First-principles data

diamond cubic Si (space group Fd-3m, no. 227), substitutional rhodium atom, charge state q = 0, spin S = 1/2 by DFT (PBEsol) (remark: rough, as its electronic state depends on the k-points) -> on-site force constant of Rh along the softest direction 13.6 eV/Å², intermediate principal value of the onsite force-constant tensor Φii of the rhodium atom 13.6 eV/Å², on-site force constant of Rh along the stiffest direction 16.2 eV/Å²